Within PBEsol on r2SCAN geometries, ruthenium on the aluminum sublattice at an SISF on (111) in Al3Sc (scandium trialuminide) [No. 221] (1/3[-1-12] translation across the fault plane) (remark: not checked against measurements; the reference site may not be converged) is found to have a segregation energy at the site closest to the fault plane (negative = bound) of -0.305 eV. the CoSi(100) slab with one Al atom substituted at the Co site 3.0 Å below its Co/Si-terminated surface was studied in rev-vdW-DF2 (remark: this method missed its lab check on pure metals), where its ΔE_seg (this site minus the equivalent site at 4.3 Å depth) equals -0.42 eV. Within HSE06 on r2SCAN geometries, B on Si's site at the single Shockley stacking fault (4,2) on (0001) in SiC [P63mc] (6H polytype, Zhdanov numbers counted towards the Si face, charge -1) (remark: not checked against measurements) is found to have a dopant segregation energy at the site closest to the fault plane, taken from the side of the polar fault with the lower dopant energy, negative values meaning segregation is favored of -0.017 eV and a dopant segregation energy at the most favorable site near the fault, taken from the side of the polar fault with the lower dopant energy, negative values meaning segregation is favored of -0.043 eV. Within HSE06 on r2SCAN geometries, Y solute atom at an Al lattice site near the I1 SF on (0001) of AlN (aluminum nitride) [No. 186] (q = 0) (remark: not checked against measurements) is found to have a segregation energy at the site closest to the fault plane (negative = bound) of -0.087 eV. Co solute atom at an Zn lattice site near the I1 SF on (0001) of ZnO (zinc oxide) [No. 186] (q = 0) was studied in PBEsol on r2SCAN geometries (remark: not checked against measurements), where its segregation energy at the site closest to the fault plane (negative = bound) equals -0.012 eV. Within PBEsol on r2SCAN geometries, interstitial Cu at the prismatic stacking fault on (11-20) in GaN [P63mc] (with a shift of 1/2[1-101], charge +1) (remark: not checked against measurements) is found to have a ΔE_seg, most favourable site in the fault, negative values favouring segregation of -2.298 eV. Cr_Al at the (110) APB in RhAl (rhodium aluminide) [No. 221] (1/2[1-11] shift, after a sideways translation away from the ideal geometry) was studied in PBEsol on r2SCAN geometries (remark: not checked against measurements), where its segregation energy at the site closest to the fault plane (negative = bound) equals 0.059 eV. Mo replacing Rh at the coherent twin interface with (111) twin plane in Rh (rhodium) [No. 225] was studied in r²SCAN (remark: not checked against measurements), where its segregation energy at the site closest to the fault plane (negative = bound) equals -0.073 eV and its segregation energy at the lowest-energy site near the fault (negative = bound) equals -0.104 eV. Substitutional Si on the N site at the (111) intrinsic stacking fault in BN (boron nitride) [No. 216] (q = -1) was studied in r²SCAN (remark: not checked against measurements), where its dopant segregation energy at the site closest to the fault plane, taken from the side of the polar fault with the lower dopant energy, negative values meaning segregation is favored equals -0.180 eV. Within RPBE on r2SCAN geometries, manganese on the aluminum sublattice at the γus configuration for (111) slip by 1/6[11-2] in Al (aluminum) [No. 225] (remark: not checked against measurements) is found to have a segregation energy at the site closest to the fault plane (negative = bound) of 0.111 eV and a segregation energy at the lowest-energy site near the fault (negative = bound) of -0.005 eV. Substitutional C on the Ga site at the (111) intrinsic stacking fault in GaP (gallium phosphide) [No. 216] (q = +1) was studied in r2SCAN (VASP) (remark: not checked against measurements; uncertain by about 0.005 eV from the potential step across the fault), where its dopant segregation energy at the site closest to the fault plane, taken from the side of the polar fault with the lower dopant energy, negative values meaning segregation is favored equals 0.023 eV and its dopant segregation energy at the most favorable site near the fault, taken from the side of the polar fault with the lower dopant energy, negative values meaning segregation is favored equals -0.027 eV. Within r²SCAN, Sc on Al's site at the antiphase boundary on (112) in NiAl [Pm-3m] (with a shift of 1/2[11-1]) (remark: not checked against measurements) is found to have a segregation energy at the site closest to the fault plane (negative = bound) of -0.276 eV. Zn replacing Pt at the coherent twin interface with (111) twin plane in Pt (platinum) [No. 225] was studied in r²SCAN (remark: not checked against measurements), where its segregation energy at the site closest to the fault plane (negative = bound) equals 0.031 eV and its segregation energy at the lowest-energy site near the fault (negative = bound) equals -0.017 eV. Mn_Ru at the (110) APB in RuAl (ruthenium aluminide) [No. 221] (1/2[1-11] shift, after a sideways translation away from the ideal geometry) was studied in PBEsol on r2SCAN geometries (remark: not checked against measurements), where its segregation energy at the site closest to the fault plane (negative = bound) equals 0.151 eV and its segregation energy at the lowest-energy site near the fault (negative = bound) equals -0.050 eV. Within RPBE on r2SCAN geometries, lanthanum on the copper sublattice at the γus configuration for (111) slip by 1/6[11-2] in Cu (copper) [No. 225] (remark: not checked against measurements) is found to have a segregation energy at the site closest to the fault plane (negative = bound) of -0.265 eV. Within PBEsol on r2SCAN geometries, Mo substituting for Ti at the (001) stacking fault in TiSi2 (titanium disilicide) [No. 70] (R = 1/4[110], b < a < c setting) (remark: not checked against measurements) is found to have a segregation energy at the site closest to the fault plane (negative = bound) of -0.079 eV. Within r²SCAN, Ti on Ru's site at the coherent twin boundary on (10-11) in Ru [P63/mmc] (remark: not checked against measurements; the reference site may not be converged) is found to have an E_seg at the tighter in-plane site of the fault, negative for binding of -0.029 eV and a segregation energy at the lowest-energy site near the fault (negative = bound) of -0.251 eV. Within RPBE on r2SCAN geometries, substitutional S on the Ir site at the (111) intrinsic stacking fault in Ir (iridium) [No. 225] (remark: not checked against measurements; a lower structure may be missing) is found to have a segregation energy at the site closest to the fault plane (negative = bound) of -0.332 eV. Ti on W's site at the coherent twin boundary on (112) in W [Im-3m] was studied in r²SCAN (remark: not checked against measurements), where its segregation energy at the site closest to the fault plane (negative = bound) equals 0.097 eV. Within PBEsol on r2SCAN geometries, substitutional As solute on the S site at the (0001) deformation fault (I2) in CdS (cadmium sulfide) [No. 186] (q = -1) (remark: not checked against measurements) is found to have a dopant segregation energy at the site closest to the fault plane, taken from the side of the polar fault with the lower dopant energy, negative values meaning segregation is favored of 0.018 eV and a dopant segregation energy at the most favorable site near the fault, taken from the side of the polar fault with the lower dopant energy, negative values meaning segregation is favored of -0.005 eV. Interstitial H at the inversion domain boundary of the type IDB* on (10-10) in InN [P63mc] (charge +1) was studied in HSE06 on r2SCAN geometries (remark: not checked against measurements), where its ΔE_seg, most favourable site in the fault, negative values favouring segregation equals -0.420 eV. Cu interstitial at the (111) intrinsic stacking fault in ZnSe (zinc selenide) [No. 216] (q = +1) was studied in r²SCAN (remark: not checked against measurements), where its minimum segregation energy over sites in the planar fault, for the side of the polar fault on which the defect has the lower energy, negative if bound to the fault equals 0.006 eV and its dopant segregation energy at the most favorable site near the fault, taken from the side of the polar fault with the lower dopant energy, negative values meaning segregation is favored equals -0.003 eV. Within r²SCAN, Pd replacing Ta at the coherent twin interface with (112) twin plane in Ta (tantalum) [No. 229] (after a lateral shift from the ideal structure) (remark: not checked against measurements) is found to have a segregation energy at the site closest to the fault plane (negative = bound) of 0.053 eV. Within PBEsol on r2SCAN geometries, substitutional In on the Zn site at the (111) intrinsic stacking fault in ZnTe (zinc telluride) [No. 216] (q = +1) (remark: not checked against measurements) is found to have a dopant segregation energy at the site closest to the fault plane, taken from the side of the polar fault with the lower dopant energy, negative values meaning segregation is favored of -0.011 eV. S replacing Te at the coherent twin interface with (111) twin plane in CdTe (cadmium telluride) [No. 216] (rotational twin, charge state 0) was studied in HSE06 on r2SCAN geometries (remark: not checked against measurements), where its segregation energy at the site closest to the fault plane (negative = bound) equals -0.005 eV. Na interstitial at the (111) intrinsic stacking fault in GaSb (gallium antimonide) [No. 216] (q = +1) was studied in HSE06 on r2SCAN geometries (remark: not checked against measurements), where its minimum segregation energy over sites in the planar fault, for the side of the polar fault on which the defect has the lower energy, negative if bound to the fault equals -0.241 eV. Within PBEsol on r2SCAN geometries, substitutional Ge solute on the Re site at the (0001) deformation fault (I2) in Re (rhenium) [No. 194] (remark: not checked against measurements; the reference site may not be converged) is found to have a segregation energy at the site closest to the fault plane (negative = bound) of 0.228 eV and a segregation energy at the lowest-energy site near the fault (negative = bound) of -0.006 eV. Within HSE06 on r2SCAN geometries (VASP), the Pt interstitial at an extrinsic (111) SF in Si (silicon) [No. 227] (q = 0) (remark: not checked against measurements) is found to have an E_seg at the lowest-energy site in or beside the fault (negative means bound) of -0.188 eV. Hafnium on the niobium sublattice at the γus configuration for (110) slip by 1/2[1-11] in Nb (niobium) [No. 229] was studied in r²SCAN (remark: not checked against measurements), where its segregation energy at the site closest to the fault plane (negative = bound) equals -0.188 eV and its change in fault energy per 1% of sites, estimated for a dilute random solid solution equals -6.3 mJ/m². The N-on-Ge substitutional defect at the (0001)-plane I3 (T2) SF in Ge (germanium) [No. 194] (q = +1) was studied in HSE06 on r2SCAN geometries (VASP) (remark: not checked against measurements; the charge may not stay on the guest), where its segregation energy at the site closest to the fault plane (negative = bound) equals -0.001 eV and its segregation energy at the lowest-energy site near the fault (negative = bound) equals 0.001 eV. Within r²SCAN, B interstitial at the (0001) I2 stacking fault in Ti (titanium) [No. 194] (remark: not checked against measurements; the reference site may not be converged) is found to have a ΔE_seg, most favourable site in the fault, negative values favouring segregation of -0.493 eV. Re replacing Au at the coherent twin interface with (111) twin plane in Au (gold) [No. 225] was studied in RPBE on r2SCAN geometries (remark: not checked against measurements), where its segregation energy at the site closest to the fault plane (negative = bound) equals 0.081 eV and its segregation energy at the lowest-energy site near the fault (negative = bound) equals 0.031 eV.